With DFT-r2SCAN, we obtain for the coincidence interface of Cu(111) with Ta-terminated trigonal Ta2N(0001) (matched at 13:9 surface cells, rotated by 13.9°, Ta2N strained by -1.2% and -1.2%) (remark: an idealized interface) a minimum Cu-N separation across the interface of 3.50 angstrom and a minimum Cu-Ta separation across the interface of 2.48 angstrom.